{"compound": "ScSbSe3", "space_group": "R3m", "method": "r2SCAN+rVV10 and r2SCAN", "remark": "signs depend on the cell's orientation", "piezoelectric strain coefficient (d15) [pC/N]": 15.9, "piezoelectric strain coefficient (d22) [pC/N]": 17.4, "piezoelectric strain coefficient (d31) [pC/N]": 2.1, "piezoelectric strain coefficient (d33) [pC/N]": 15.2}
{"compound": "SnS2", "space_group": "No. 227", "method": "r²SCAN", "strongest infrared line [cm-1]": 233, "strongest infrared line's intensity [km/mol]": 783, "total infrared intensity [km/mol]": 1095, "highest polar longitudinal frequency [cm-1]": 336}